Si(111), with one H on each top Si atom, then modified (H replaced by F: 5.2 per nm²), recoil ejection of F from the surface, kick along the outward normal to the F atom, which has 1 F-Si bond to the surface and is outermost, 1.15 nm² cell at 0 K by r²SCAN → F–Si bond length to the surface before the recoil 1.62 Å, pre-kick Bader charge of the kicked F -0.85 e
slab of Si$_{0.5}$Ge$_{0.5}$(100)-(2×1) with each dimer atom capped by a single H and HF subsequently added at an areal density of 0.8 nm⁻², recoil ejection of F from the surface, F recoil perpendicular to and away from the surface, site 0.76 Å below the outermost atom, 1 F–Si surface bond, cell area 1.22 nm², 0 K by r²SCAN → F–Si bond length to the surface before the recoil 1.63 Å, pre-kick Bader charge of the kicked F -0.87 e